Calculated properties

r2SCAN with a full core hole run on low-density a-InGaZnO₄ (ρ = 5.24 g/cm³), O atom (neighbours Ga at 1.85 Å (which has 4 O), In at 2.02 Å (5 O), In at 2.08 Å (5 O)), defect-free quenched configuration #6, spectral broadening 1 eV, measured ZnO peak used as the energy calibration standard (remark: such values missed their lab check; a learned potential made the glass) finished: onset of the O K-edge absorption (where the cross-section reaches 0.25 Mb) = 531.76 eV, centroid of the O K-edge absorption (over 528 to 548 eV) = 538.52 eV, peak energy of the O K-edge absorption (1st of 3 peaks) = 532.9 eV, peak energy of the O K-edge absorption (2nd of 3 peaks) = 535.8 eV, peak energy of the O K-edge absorption (3rd of 3 peaks) = 538.5 eV